Simulation summary

We ran DFT-r2SCAN on B2Mn3Sc [No. 191] and found that its shear modulus is 107 GPa and its modulus of elasticity in tension is 260 GPa.
We ran DFT-r2SCAN on Li3Sb2Sc [No. 164] and found that its mean atomic volume is 20 Å³ per atom.
When SmPdSb [P63mc] is calculated with DFT-PBE, the theoretical density is 8.89 g cm⁻³, the E_hull (compound itself excluded from the hull) is 31 meV/atom and the electronic DOS g(E_F) is 0.12 per eV per atom.
We ran r2SCAN+D4 on NOCl2 [P21] and found that its E_hull (compound itself excluded from the hull) is 100 meV/atom.
We ran DFT-r2SCAN on CsNaO8Rb2W2 [No. 164] and found that its heat of formation is -2.4 eV per atom.
We ran PBEsol+DMFT at 600 K, paramagnetic on Ba2BiFeO6 [No. 225] (double counting: following, kelvin: 600) and found that its DMFT gap in the paramagnetic phase is 0.4 eV, its max. long-lived local moment m_z (DMFT, PM phase) is 4.6 μ_B and its largest instantaneous local magnetic moment along one axis from DMFT is 4.61 μ_B.
We ran DFT-PBE on Bi4Ho3Li3 [No. 220] and found that its heat of formation is -0.5 eV per atom.
Experimentally, Ag2BaS4Si (I-42m) has a band gap of 2.2 eV (tetragonal). We ran r2SCAN+rVV10 on Ag2BaS4Si [No. 121] and found that its theoretical VBM–CBM gap is 1.4 eV.
When LiCoPO4 [Pc] (element: Li) is calculated with PBE+U, the average Li binding energy is 4.38 eV per atom, the V_avg for 100% Li extraction is 4.38 V and the ΔV/V_0 on Li insertion (V_0 = volume of the Li-free host) is -8.9 %.
When Se2Br [Cm] is calculated with r2SCAN+D4, the mean atomic volume is 34 Å³ per atom.
We ran r2SCAN+D3 on BrClZr [No. 62] and found that its mean atomic volume is 23 Å³ per atom.
We ran DFT-r2SCAN on PRhZr [No. 216] and found that its magnetic moment per atom is 0.0 μB/atom.
When Cs4RbAgBi2 [R-3m] is calculated with r2SCAN+rVV10, the magnetic moment per atom is 0.0 μB/atom.
We ran DFT-r2SCAN on Cr2ISeTe [No. 62] and found that its heat of formation is -0.6 eV per atom.
We ran DFT-HSE06 on Cs2SnBi2 [P42/mcm] and found that its heat of formation is -0.3 eV per atom.
When orthorhombic Br3CsSn [No. 62] is calculated with r2SCAN+rVV10, the shear modulus is 8 GPa and the modulus of elasticity in tension is 21 GPa.